Simulation summary

1. Ti3Ta3Al2C4 [P-3m1], Mo substituting for Ta (6-fold site), 1 in 12: RPBE (remark: doubtful: it includes the strain energy of another functional's geometry) substitution energy E_sub 1.1 eV
2. platinum diselenide, point defect V_Se[0] in a sheet, 36-atom cell: GGA-PBE (remark: doubtful) E_vac − E_CBM 4.7 eV
3. SrMgC2O6 [Pmc2_1]: GGA-PBE compression modulus 64 GPa
4. ScAlIn2O6 [R3]: GGA-PBEsol static dielectric constant 15